DD-PBE0 on HSE06 geometries gives Ca on Zr's site in monoclinic ZrO2 in P21/c (charge -1, spin 1/2, about C1 symmetry, nucleus: Zr with 7 O at 2.05 to 2.24 Å, 2.22 Å from the atom with the most spin) (remark: this charge is never the stable one; the isotropic part is numerically unsure by about 3 MHz; the isotropic part lacks core polarization) an isotropic hyperfine parameter a for zirconium-91 of 9.10 MHz.
DD-PBE0 on HSE06 geometries predicts that scandium at the hafnium position paired with aluminum at the zirconium position in HZO in Pc, #7 (polar orthorhombic phase, Hf and Zr in alternate (001) planes, charge -1, spin 1/2, about C1 symmetry, nucleus: Zr with 7 O at 2.03 to 2.31 Å, 4.72 Å from the atom with the most spin) (remark: this charge is never the stable one; the isotropic part is numerically unsure by about 3 MHz; the isotropic part lacks core polarization) has an isotropic hyperfine parameter a for zirconium-91 of -2.77 MHz.
r2SCAN on HSE06 geometries predicts that an oxygen vacancy defect paired with nitrogen at the oxygen position in zircon (ZrSiO4) (charge 0, spin 1/2, about Cs symmetry, nucleus: Zr with 6 O at 2.07 to 2.27 Å and 1 N at 2.12 Å, 3.06 Å from the atom with the most spin) (remark: this charge is never the stable one; the isotropic part is numerically unsure by about 3 MHz; the isotropic part lacks core polarization; in a test radical the isotropic part was over 25% off the all-electron value) has an isotropic hyperfine parameter a for zirconium-91 of 12.4 MHz.